First-principles data

| formula | space group | functional | result |
|---|---|---|---|
| CsNi(SCN)$_{3}$ | P2$_{1}$/c, no. 14 | r2SCAN meta-GGA | rigidity modulus 7.5 GPa; Young's modulus of elasticity 19.5 GPa; Poisson's ratio 0.30; ρ 2.60 g/cm3; bulk modulus −V(∂P/∂V) 14.9 GPa; universal elastic anisotropy (A$_{U}$) 2.4 |
| C$_{11}$H$_{4}$Cl$_{2}$F$_{3}$N$_{5}$O$_{3}$S$_{4}$ | P$\bar{1}$, no. 2 | r2SCAN+rVV10 | average Bader volume per F atom 15.9 Å^3 |
| Ba$_{5}$Ag$_{2}$F$_{12}$ | C2/m, no. 12 | r2SCAN meta-GGA | r2SCAN-calculated gap in the absence of spin-orbit effects 3.16 eV |
| Ag2IrF7 | C2/c | r2SCAN meta-GGA | ΔE(VB1–VB2) 0.00 eV |
| K2NaYI6 | R3 | r2SCAN+rVV10 | calculated band gap 3.82 eV |
| La$_{4}$Mn$_{3}$Sb$_{8}$ | I$\bar{4}$2m, no. 121 | r2SCAN+rVV10 | rigidity modulus 35.2 GPa; Young's modulus of elasticity 88.0 GPa; Poisson's ratio 0.25; ρ 6.74 g/cm3; bulk modulus −V(∂P/∂V) 57.7 GPa; universal elastic anisotropy (A$_{U}$) 0.48 |
| TiWMnFe | F$\bar{4}$3m, no. 216 | r2SCAN meta-GGA | nearest-neighbour Ti–Fe distance 2.57 Å; nearest-neighbour Ti–Mn distance 2.57 Å; nearest-neighbour W–Mn distance 2.57 Å |
| Ca$_{5}$Zn$_{2}$Sn | I4/mcm, no. 140 | r2SCAN meta-GGA | orbital-resolved DOS at E$_{F}$ for Ca 3d (eV⁻¹ per Ca atom) 0.65; orbital-resolved DOS at E$_{F}$ for Zn 3d (eV⁻¹ per Zn atom) 0.007; orbital-resolved DOS at E$_{F}$ for Sn 5s (eV⁻¹ per Sn atom) 0.013; orbital-resolved DOS at E$_{F}$ for Sn 5p (eV⁻¹ per Sn atom) 0.27 |
| SrPt2P3 | P21/c | r2SCAN meta-GGA | mean atomic volume 21.8 Å3/atom |
| RbKCoCl$_{4}$ | P2$_{1}$/m, no. 11 | r2SCAN+U+rVV10 | calculated direct gap E$_{g}$^dir 3.69 eV |
| C$_{8}$H$_{16}$Cl$_{3}$N$_{4}$S$_{2}$Sb | P$\bar{1}$, no. 2 | r2SCAN+rVV10 | formation energy -0.29 eV per atom |
| La$_{2}$Ni$_{2}$SbAs | P$\bar{6}$m2, no. 187 | r2SCAN meta-GGA | bare Drude plasma energy 2.45 eV; smallest principal Drude plasma energy ħω_p 1.30 eV; lowest plasmon excitation energy 13.65 eV; α$_{s}$ (opaque sample) 55 %; T$_{vis}$ of a 10 nm film 34 %; bandwidth of hyperbolic dispersion 0.00 eV |